DFT results

| formula | space group | system | functional | remark | result |
|---|---|---|---|---|---|
| L21 TaCo2Al | - | - | LDA | doubtful | Hill shear modulus 54.52 GPa; aggregate Young's modulus Y (VRH) 151.6 GPa; C11 254.7 GPa; C12 217.6 GPa; C44 107.8 GPa; Poisson's ratio from the Hill-averaged bulk and shear moduli 0.390 |
| NaCl-type indium(II) selenide | - | - | MACE-MPA-0 (machine-learned potential) | - | Hill shear modulus 16.20 GPa; aggregate Young's modulus Y (VRH) 42.02 GPa; C11 69.11 GPa; C12 17.16 GPa; C44 11.70 GPa; Poisson's ratio from the Hill-averaged bulk and shear moduli 0.297 |
| CdTiAlGa | Pmmm, No. 47 | 1 + 1 superlattice | MACE-MPA-0 (machine-learned potential) | - | Hill shear modulus 56.72 GPa; aggregate Young's modulus Y (VRH) 142.8 GPa; maximum zone-centre phonon frequency ω_max of the modelled cell 261.8 cm⁻¹; Poisson's ratio from the Hill-averaged bulk and shear moduli 0.259; longitudinal sound velocity vl (polycrystalline) 5.243 km s⁻¹; shear sound speed (polycrystalline) 2.989 km s⁻¹ |
| Nb2CoIrSi2 | P-4m2 | 2 + 2 superlattice | PBEsol | - | Hill shear modulus 97.57 GPa; aggregate Young's modulus Y (VRH) 254.0 GPa; Poisson's ratio from the Hill-averaged bulk and shear moduli 0.302; longitudinal sound velocity vl (polycrystalline) 6.298 km s⁻¹; shear sound speed (polycrystalline) 3.356 km s⁻¹; Debye temperature (elastic) 445.3 K |
| CaMgGeSiN4 | P1 | 2 + 2 superlattice | PET-OMat-S (machine-learned potential) | - | Hill shear modulus 60.32 GPa; aggregate Young's modulus Y (VRH) 155.2 GPa; Poisson's ratio from the Hill-averaged bulk and shear moduli 0.287; longitudinal sound velocity vl (polycrystalline) 7.340 km s⁻¹; shear sound speed (polycrystalline) 4.015 km s⁻¹; Debye temperature (elastic) 578.0 K |
| Mg2Cd2CoCu3 | P4mm, No. 99 | 1 + 1 superlattice | PET-OMat-S (machine-learned potential) | - | Hill shear modulus 28.62 GPa; aggregate Young's modulus Y (VRH) 76.76 GPa; maximum zone-centre phonon frequency ω_max of the modelled cell 288.0 cm⁻¹; Poisson's ratio from the Hill-averaged bulk and shear moduli 0.341; longitudinal sound velocity vl (polycrystalline) 4.121 km s⁻¹; shear sound speed (polycrystalline) 2.023 km s⁻¹ |
| KAlSb | C2/m | - | PET-OMAD-S (machine-learned potential) | - | Hill shear modulus 8.86 GPa; aggregate Young's modulus Y (VRH) 23.62 GPa; maximum zone-centre phonon frequency ω_max of the modelled cell 318.2 cm⁻¹; Poisson's ratio from the Hill-averaged bulk and shear moduli 0.333; longitudinal sound velocity vl (polycrystalline) 3.309 km s⁻¹; shear sound speed (polycrystalline) 1.655 km s⁻¹ |
| Y2AgMg | Fm-3m, No. 225 | - | PET-OMat-S (machine-learned potential) | - | Hill shear modulus 22.28 GPa; aggregate Young's modulus Y (VRH) 58.24 GPa; C11 68.27 GPa; C12 41.22 GPa; C44 31.14 GPa; maximum zone-centre phonon frequency ω_max of the modelled cell 221.0 cm⁻¹ |